Computed values

1. CdMg3Te6Zn2 in Cm, point defect V_Mg^{0} (site 1 of 3), 36-atom cell: r2SCAN calculated width of the largest electronic gap close to E_F 1.919 eV, calculated energy gap between occupied and unoccupied states 0.000 eV